Simulation summary

AgFeF4 (Cmmm), -1% uniaxial strain along [100]
functional: PBEsol
first-shell Fe bond distance (max.): 2.017 angstrom
mean strain normal to the load axis: 0.347 %

FePtNi2 (Pmm2)
functional: PBE
first-shell Fe bond distance (max.): 2.717 angstrom

Fe5Ni3 (Cmmm)
functional: LDA
remark: doubtful
first-shell Fe bond distance (max.): 2.453 angstrom

Fe3CoPt3Ni5 (Pmm2), +3% biaxial strain in the (001) plane
functional: PBEsol
first-shell Fe bond distance (max.): 2.631 angstrom
perpendicular strain ε_⊥ along the (001) normal: -3.327 %

MnFeNiO4 (Imma), +0.8% uniaxial strain along [100]
functional: PBEsol
first-shell Fe bond distance (max.): 1.896 angstrom
mean strain normal to the load axis: -0.274 %

AuFeTe2 (Cm), +1.5% uniaxial strain along [100]
functional: PBEsol
first-shell Fe bond distance (max.): 2.552 angstrom
mean strain normal to the load axis: -0.615 %

MoFeNi2P2 (Amm2), +1% biaxial strain in the (001) plane
functional: PBEsol
first-shell Fe bond distance (max.): 2.730 angstrom
perpendicular strain ε_⊥ along the (001) normal: -0.940 %

Fe6Co (C2/m), +1.6% biaxial strain in the (001) plane
functional: PBE
first-shell Fe bond distance (max.): 2.507 angstrom
perpendicular strain ε_⊥ along the (001) normal: -1.021 %

Mn2Fe2PdNi11 (Amm2), -1% biaxial strain in the (100) plane
functional: PBEsol
first-shell Fe bond distance (max.): 2.535 angstrom
perpendicular strain ε_⊥ along the (100) normal: 1.170 %

FeNiB2 (P2_1/m), +1.6% uniaxial strain along [001]
functional: PBEsol
first-shell Fe bond distance (max.): 2.126 angstrom
mean strain normal to the load axis: -0.603 %

Fe2PtNi (Cmmm), +1.5% biaxial strain in the (010) plane
functional: PBEsol
first-shell Fe bond distance (max.): 2.647 angstrom
perpendicular strain ε_⊥ along the (010) normal: -1.465 %

Fe2CoPd2Ni (Amm2), -1.5% uniaxial strain along [010]
functional: PBE
first-shell Fe bond distance (max.): 2.699 angstrom
mean strain normal to the load axis: 0.611 %

orthorhombic FeB4, -1.6% biaxial strain in the (100) plane
functional: PBEsol
first-shell Fe bond distance (max.): 2.244 angstrom
perpendicular strain ε_⊥ along the (100) normal: 1.432 %

MnFe3 (C2/m), +3% uniaxial strain along [001]
functional: PBE
first-shell Fe bond distance (max.): 2.561 angstrom
mean strain normal to the load axis: -0.385 %

Mn3FeP4 (Pm), -0.75% biaxial strain in the (010) plane
functional: PBE
first-shell Fe bond distance (max.): 2.349 angstrom
perpendicular strain ε_⊥ along the (010) normal: 0.851 %

Fe3Co3Ni2 (Pmmm)
functional: PBEsol
first-shell Fe bond distance (max.): 2.516 angstrom

FeNiB (Amm2), +0.5% uniaxial strain along [001]
functional: PBE
first-shell Fe bond distance (max.): 2.707 angstrom
mean strain normal to the load axis: -0.145 %

ScAu2FeO4 (C2/m), +1% biaxial strain in the (001) plane
functional: r²SCAN
first-shell Fe bond distance (max.): 2.071 angstrom
perpendicular strain ε_⊥ along the (001) normal: -0.571 %

Fe2BSb (P2_1), +1.5% biaxial strain in the (001) plane
functional: PBE
first-shell Fe bond distance (max.): 2.204 angstrom
perpendicular strain ε_⊥ along the (001) normal: -1.549 %

CoFe (Cm), +0.8% uniaxial strain along [100]
functional: PBEsol
first-shell Fe bond distance (max.): 2.435 angstrom
mean strain normal to the load axis: -0.280 %

Mn2Fe3Co3 (Pmm2), +2.4% uniaxial strain along [100]
functional: PBEsol
remark: doubtful
first-shell Fe bond distance (max.): 2.491 angstrom
mean strain normal to the load axis: -0.484 %

Fe3NiB2 (Cmcm), -1% biaxial strain in the (001) plane
functional: r²SCAN
first-shell Fe bond distance (max.): 2.711 angstrom
perpendicular strain ε_⊥ along the (001) normal: 0.857 %

FeCoB2 (Pmc2_1), -1.2% biaxial strain in the (001) plane
functional: PBEsol
first-shell Fe bond distance (max.): 2.122 angstrom
perpendicular strain ε_⊥ along the (001) normal: 1.472 %

Fe3Co2Ni (Cmmm), -1.5% uniaxial strain along [100]
functional: PBEsol
first-shell Fe bond distance (max.): 3.093 angstrom
mean strain normal to the load axis: 0.591 %